[PBEsol + a Boltzmann size-effect model] TaIr in Pmma, (110) top surface, current in that plane and perpendicular to [001], single crystal with fully diffuse surfaces (remark: not checked against measurements; its bulk resistivity comes from a calculation that missed its lab check; the lattice has imaginary phonons at 295 K in one or more functionals): ρ_film (5 nm, 295 K) = 53.5 uOhm cm, ρ_film (10 nm, 295 K) = 48.7 uOhm cm, ρ_film (20 nm, 295 K) = 46.4 uOhm cm